Crystal & Case & Theory & Remark & ε(+4/+3) − E_VBM, a-InGaZn₄O₇ [eV] \\
\hline
missing O atom with S added, near the boundary of amorphous Al₂O₃ on amorphous InGaZn₄O₇ & 0.2 Å from interface 1 on the amorphous Al₂O₃ side & HSE & one site in one model; a metastable level; the glass itself may hold the carrier; includes a wider rearrangement of the stack; this method missed its lab check & 2.20 \\